1. BiSb3O4Br4, Sn substituting for Sb (site 2 of 2) in a sheet, 1 in 6: r2SCAN lattice parameter a 5.412 angstrom, distance between the outermost atomic planes 5.666 angstrom, mean distance between the dopant and its 4 nearest neighbours 2.213 angstrom, relative change in area per atom -0.081 %